Computed values

- AuFe2Hf5 [No. 140]: DFT-r2SCAN unit-cell edge length a 7.205 Å, lattice parameter c 11.29 Å
- ilmenite-type SnCaO3, Se_O center, substituted fraction x = 1/24: DFT-HSE06 unit-cell edge length a 5.541 Å, lattice parameter c 15.59 Å, mean dopant-site bond length (CN = 4) 2.593 Å, volume change per atom 3.634 %
- Zn4S2SeTe [No. 82]: DFT-r2SCAN unit-cell edge length a 5.641 Å, lattice parameter c 11.26 Å
- W6V5Ta, (001) slab, thickness ≈ 13 Å, indexed as {110} in the underlying cubic cell: DFT-PBEsol unit-cell edge length a 4.356 Å, b 6.161 Å, mean nearest-neighbour distance 2.615 Å, vertical distance between the top and bottom atoms 10.87 Å
- In6N2P3As [No. 156]: DFT-r2SCAN unit-cell edge length a 3.985 Å, lattice parameter c 19.70 Å
- CsZn4P2As [P4/mmm], Ga substituting for Zn, 1 in 16: DFT-r2SCAN unit-cell edge length a 4.150 Å, lattice parameter c 10.38 Å, mean dopant-site bond length (CN = 8) 2.757 Å, volume change per atom 0.997 %
- LaKSiSe4 [No. 4]: DFT-r2SCAN unit-cell edge length a 6.873 Å, b 7.041 Å, lattice parameter c 9.040 Å
- MnBaP2S8 [No. 147]: DFT-r2SCAN unit-cell edge length a 5.881 Å, lattice parameter c 8.663 Å, calculated density 3.268 g/cm^3, mean nearest-neighbour distance 2.189 Å, shortest interatomic distance d_min 1.999 Å
- LaSF [No. 187], Cl_F center, substituted fraction x = 1/18: DFT-r2SCAN unit-cell edge length a 4.170 Å, lattice parameter c 4.032 Å, mean dopant-site bond length (CN = 3) 2.662 Å, volume change per atom 1.629 %
- CdZn6S7 [R3m], P substituting for S (site 4 of 7), 1 in 21: DFT-r2SCAN unit-cell edge length a 3.848 Å, lattice parameter c 66.65 Å, mean dopant-site bond length (CN = 4) 2.314 Å, volume change per atom 0.097 %
- SnPbTe2 [No. 38]: r2SCAN+rVV10 unit-cell edge length a 4.610 Å, b 4.531 Å, lattice parameter c 12.56 Å
- Mo2VS4 [No. 2], Ti_V center, substituted fraction x = 1/4: DFT-PBEsol unit-cell edge length a 3.149 Å, b 5.957 Å, lattice parameter c 6.531 Å, mean dopant-site bond length (CN = 6) 2.425 Å, volume change per atom 1.197 %
- Al4Ga3InSe8 [No. 156]: r2SCAN+D3(BJ) unit-cell edge length a 3.776 Å, lattice parameter c 32.72 Å
- Mn2TbSi2 [No. 139]: DFT-PBEsol (remark: not the ground state) unit-cell edge length a 3.844 Å, lattice parameter c 10.17 Å; vs expt.: a = 3.93, c = 10.468 Å (ThCr2Si2 type, powder, X-ray diffraction)
- ordered Hg0.25Zn0.75Se [No. 31], Cd_Zn center (site 2 of 2), dopant: Cd, 4.17%: DFT-HSE06 unit-cell edge length a 8.233 Å, b 7.124 Å, lattice parameter c 6.755 Å, mean dopant-site bond length (CN = 4) 2.633 Å, volume change per atom 0.698 %
- GaZn3Ca [No. 107], Hg_Ga center, substituted fraction x = 1/5: DFT-r2SCAN unit-cell edge length a 4.196 Å, lattice parameter c 10.78 Å, mean dopant-site bond length (CN = 5) 2.671 Å, volume change per atom 1.741 %
- MgNiAu6 [P4/mmm], Al substituting for Mg, 1 in 4: DFT-r2SCAN unit-cell edge length a 5.767 Å, lattice parameter c 3.957 Å, mean dopant-site bond length (CN = 12) 2.850 Å, volume change per atom -0.360 %
- AuCaP [No. 194], As_P center, substituted fraction x = 1/8: DFT-r2SCAN unit-cell edge length a 4.283 Å, lattice parameter c 7.953 Å, mean dopant-site bond length (CN = 3) 2.563 Å, volume change per atom 0.977 %
- Mg2RhGa [P63/mmc]: DFT-r2SCAN unit-cell edge length a 4.322 Å, lattice parameter c 8.641 Å
- Mo3Ti2Si4 [No. 14], As_Si center (next to 4 Mo, 1 Si and 4 Ti), substituted fraction x = 1/16: DFT-r2SCAN unit-cell edge length a 6.578 Å, b 6.642 Å, lattice parameter c 6.433 Å, mean dopant-site bond length (CN = 9) 2.659 Å, volume change per atom 0.507 %
- Rh2Pt2Ca3Ge4 [No. 12], Si_Ge center (3-fold site), substituted fraction x = 1/12: DFT-r2SCAN unit-cell edge length a 5.909 Å, b 24.75 Å, lattice parameter c 4.186 Å, mean dopant-site bond length (CN = 3) 2.345 Å, volume change per atom -0.342 %
- MoPO5 [P4/n], N substituting for O (1-fold site), 10% N: DFT-r2SCAN unit-cell edge length a 6.263 Å, lattice parameter c 4.256 Å, mean dopant–nearest-neighbour distance 1.654 Å, volume change per atom 2.382 %
- Au3Ni2Ti3 [No. 189], Hg_Au center, substituted fraction x = 1/9: DFT-r2SCAN unit-cell edge length a 6.790 Å, lattice parameter c 3.065 Å, mean dopant-site bond length (CN = 12) 2.883 Å, volume change per atom 0.815 %
- VTa2O6 [No. 136], Cu_Ta center, substituted fraction x = 1/8: DFT-r2SCAN (remark: not the ground state) unit-cell edge length a 4.709 Å, lattice parameter c 9.147 Å, mean dopant-site bond length (CN = 6) 2.136 Å, volume change per atom -2.240 %